Computed values

CH3C(O)CHCCH2/IrSi(011) (b < a < c setting, Si-terminated) with 15.3 Si/nm² preadsorbed (1.57 nm² surface supercell) was studied in rev-vdW-DF2 (remark: the surface itself rearranges; the layer is metastable), where its net QTAIM charge on the adsorbate equals -2.67 e, its ΔΦ_ads equals -0.24 eV and its maximum harmonic vibrational wavenumber of the adsorbate equals 3020 cm-1.
AlMe2(OiPr) adsorbed on hydroxylated wurtzite ZnO(0001), with 5.6 bridging OH per nm² (adsorbed without dissociation, 0.92/nm²) was studied in r2SCAN+rVV10 (remark: the slab has an unscreened polarization field; a bond of the surface opens), where its net atoms-in-molecules (Bader) charge on the adsorbate equals 0.14 e and its adsorbate-induced shift of the vacuum level equals 0.67 eV.
Within rev-vdW-DF2, the SiH3 adsorbate on the silicon-terminated (10-12) face of TaSi2 already covered by 11.8 additional silicon atoms per square nanometer (1.53 nm² surface supercell) is found to have a net QTAIM charge on the adsorbate of 0.16 e, a ΔΦ_ads of -0.23 eV and a maximum harmonic vibrational wavenumber of the adsorbate of 2163 cm-1.
atomic H on Al(CH3)-precovered (5.3 nm⁻²) Al/Ni-terminated NiAl(110) (0.94 nm² surface supercell) was studied in rev-vdW-DF2, where its net QTAIM charge on the adsorbate equals -0.39 e, its ΔΦ_ads equals -0.03 eV and its maximum harmonic vibrational wavenumber of the adsorbate equals 1146 cm-1.